rev-vdW-DF2 gives the band of the Si-O stretch of OH bonded to Si (mixed with the Si-O stretch of O bonded to Hf and Si; the higher in wavenumber of 2 such; one mode per cell) at the reacting site after the step O-H* + O-HfI3* → (O)2HfI2* + HI (earlier: HfI4 binds at O-H and loses I as HI) on amorphous SiO$_2$ surface carrying 4.1 × 10¹⁴ OH/cm² (1.5 nm² cell) (remark: such values missed their lab check in r2SCAN+rVV10; one small patch, and a learned potential made the glass; the product may have lower forms) a ν̃_harm of 1000 cm-1.